DFT results

interstitial O near the Al2O3/GaN(0001) interface, 5.1 Å into a-Al2O3 from interface 2, N-face GaN(000-1)/a-Al2O3, bonded to 2 Al + 1 O for q = 0, to 3 Al for q = -2; TASK (remark: one site in one model; shallow levels aren't counted); thermodynamically stable charge state for E_F at the GaN valence band maximum: 0.00 e; q(E_F = E_CBM), GaN: -2 e